Calculated properties

* ethanethiol adsorbed on clean RuO2(110), molecular adsorption, coverage 0.85 nm⁻²: r²SCAN+rVV10 (remark: the slab's magnetism is unchecked; the slab's magnetism is probably much exaggerated; at best metastable, as a reacted form is lower in r2SCAN+rVV10) adsorbate charge state from Bader charge analysis (net charge, electron gain negative) 0.27 e, change in surface work function due to the adsorbate -0.89 eV, modulus of the adsorbate's Hirshfeld-projected spin magnetic moment 0.00 μ_B
* non-crystalline In–Ga–Zn oxide with [In]:[Ga]:[Zn] = 3:1:2, In atom (neighbours O at 2.07, 2.08, 2.13, 2.20, 2.30 and 2.57 Å; nearest metal Ga at 3.34 Å; 2.49 Å from the defect) at interstitial H (charge +1; as a hydroxyl; nearest metals Zn at 2.4 Å, In at 2.5 Å, In at 2.7 Å, Ga at 3.0 Å and In at 3.0 Å): r2SCAN (remark: not checked against measurements; a learned potential made the glass; without the cell's charged background, about 0.2 eV higher per unit of positive charge; with the core hole its sign may differ) In 1s XPS binding energy shift (initial-state approximation) referenced to the mean of all In sites in the defect-free film -0.07 eV, initial-state In 1s core-level shift (CLS) from the same atom's binding energy in the pristine structure 0.35 eV